Simulation summary

When surface-bound Cl atom on Al-terminated Ni2Al3(10-11) is calculated with detailed balance with unit sticking on RPBE//rev-vdW-DF2 (remark: the same calculation in rev-vdW-DF2 missed its lab check on binding energies), the lg(k_des/s⁻¹) at T = 200 °C is -27.9, the lg(k_des/s⁻¹) at T = 300 °C is -20.6 and the lg(k_des/s⁻¹) at T = 400 °C is -15.4.

When AlH2(N(CH3)2) adsorbed on Al/Cu-terminated θ-CuAl2(101) is calculated with detailed balance with unit sticking on RPBE//rev-vdW-DF2 (remark: the same calculation in rev-vdW-DF2 missed its lab check on binding energies), the lg(k_des/s⁻¹) at T = 200 °C is 7.5, the lg(k_des/s⁻¹) at T = 300 °C is 9.2 and the lg(k_des/s⁻¹) at T = 400 °C is 10.5.

We ran detailed balance with unit sticking on r2SCAN+rVV10//rev-vdW-DF2 on Al(CH3)Cl2* on Al/Ru-terminated RuAl(110) (remark: the same calculation in rev-vdW-DF2 missed its lab check on binding energies; the slab's lower magnetic state isn't used) and found that its lg(k_des/s⁻¹) at T = 200 °C is -7.8, its lg(k_des/s⁻¹) at T = 300 °C is -3.5 and its lg(k_des/s⁻¹) at T = 400 °C is -0.5.